Computed values

Eu2(CN2)Cl2 (C2/m) by r²SCAN → elastic constant (C11) 106 GPa, elastic constant (C12) 34.5 GPa, elastic constant (C13) 39.4 GPa, elastic constant (C22) 63.9 GPa, elastic constant (C23) 33.3 GPa, elastic constant (C33) 62.4 GPa
CoSe2 (C2/m) by r²SCAN → elastic constant (C11) 229 GPa, elastic constant (C12) 56.5 GPa, elastic constant (C13) 60.7 GPa, elastic constant (C22) 200 GPa, elastic constant (C23) 48.2 GPa, elastic constant (C33) 146 GPa